Simulation summary

We ran r2SCAN shifted to the HSE06 gap on cubic BiK₂O₆Pu [Fm-3m, #225] and found that its α_direct at λ = 589 nm is 0.00 per μm and its photovoltaic efficiency limit of a 0.5 μm film from direct optical transitions is 15.4 %.
We ran r2SCAN+U+rVV10 on monoclinic HgI₆Ti₂ [C2/m, #12] and found that its conduction-band effective mass is 4.70 m₀.
We ran r²SCAN on rhombohedral Co₃PtSc₄ [R-3m, #166] and found that its scandium 3d occupation number per atom is 1.9, its EF-referenced center of mass of the occupied Sc 3d partial DOS is -1.97 eV, its cobalt 3d occupation number per atom is 7.9, its EF-referenced center of mass of the occupied Co 3d partial DOS is -1.78 eV, its platinum 5d occupation number per atom is 8.9 and its EF-referenced center of mass of the occupied Pt 5d partial DOS is -3.98 eV.
We ran r²SCAN on tetragonal GaMg₆Zn [I4/mmm, #139] (remark: metallic, and in good metals electrons carry most of the heat) and found that its Pugh's ratio B/G is 2.72, its compressional wave velocity is 4.82 km/s, its shear-wave speed cs is 2.40 km/s, its mean sound velocity vm is 2.69 km/s, its θ_Debye is 294 K and its theoretical minimum κL is 0.72 W m⁻¹ K⁻¹.
We ran r²SCAN on TiRhPdAu [Pmmm] and found that its elastic tensor component C11 is 306 GPa, its elastic tensor component C12 is 183 GPa, its elastic tensor component C13 is 160 GPa, its elastic tensor component C22 is 305 GPa, its elastic tensor component C23 is 145 GPa and its elastic tensor component C33 is 301 GPa.
We ran r2SCAN+rVV10 on RbNaS [P4/nmm] and found that its rubidium 4p occupation number per atom is 6.0, its VBM-referenced center of mass of the occupied Rb 4p partial DOS is -10.64 eV, its sulfur 3p occupation number per atom is 5.4 and its VBM-referenced center of mass of the occupied S 3p partial DOS is -0.59 eV.
When tetragonal Br₂Cl₂K₂Mg [I4/mmm, #139] is calculated with r2SCAN+rVV10, the E_hull is 0.0 meV atom⁻¹, the cohesive energy is 3.42 eV per atom and the mass density is 2.80 g cm⁻³.
When monoclinic CdCl₂H₂ [C2/m, #12] is calculated with r2SCAN+rVV10 shifted to the HSE06 gap, the refractive index in the long-wavelength limit is 1.68, the high-frequency relative permittivity is 2.83, the index of refraction n for 589 nm light is 1.71, the optical anisotropy Δn in the long-wavelength limit is 0.059, the Δn at 589 nm is 0.062 and the Abbe number (νd) is 39.
We ran r2SCAN+U+rVV10 on monoclinic CuH₁₂I₄N₄ [C2/m, #12] and found that its average volume of copper atoms by Bader partitioning is 11.0 Å^3, its average volume of nitrogen atoms by Bader partitioning is 15.4 Å^3, its average volume of hydrogen atoms by Bader partitioning is 3.9 Å^3 and its average volume of iodine atoms by Bader partitioning is 48.6 Å^3.
When rhombohedral H₆IrY [R-3m, #166] is calculated with r²SCAN, the m* of holes parallel to the (001) plane is 0.40 m₀ and the m*h,∥c is 0.32 m₀.
When hexagonal AuGaHf [P-6m2, #187] is calculated with r²SCAN, the resistivity–mean free path product along the worst axis is 39.1 ×10⁻¹⁶ Ω m².
We ran r²SCAN on monoclinic Ga₂Pd₃Sr₂ [C2/m, #12] and found that its EFG Vzz (Sr) is -6.60 ×10²¹ V/m², its strontium electric field gradient (EFG) asymmetry parameter is 0.77, its absolute value of eQV_zz/h at the strontium nucleus is 48.7 MHz, its maximum strontium nuclear quadrupole resonance (NQR) frequency is 7.71 MHz, its EFG Vzz (Ga) is 6.22 ×10²¹ V/m² and its gallium electric field gradient (EFG) asymmetry parameter is 0.12.
When tetragonal Mn₄Zn₅ [I4/mmm, #139] is calculated with r²SCAN, the Fermi-level density of states is 0.40 per eV per atom.
We ran r²SCAN on tetragonal Al₄AuFe₃ [P4/mmm, #123] and found that its m(Au) is -0.04 Bohr magnetons.
When Tl2CdZnBr6 [P1] is calculated with r2SCAN+rVV10, the thallium 6s occupation number per atom is 2.0, the VBM-referenced center of mass of the occupied Tl 6s partial DOS is -3.33 eV, the thallium 6p occupation number per atom is 0.8, the cadmium 4d occupation number per atom is 10, the VBM-referenced center of mass of the occupied Cd 4d partial DOS is -7.50 eV and the zinc 3d occupation number per atom is 10.
We ran r²SCAN on trigonal Au₂CNTa₄ [P-3m1, #164] and found that its DOS at EF with SOC is 0.43 per eV per atom.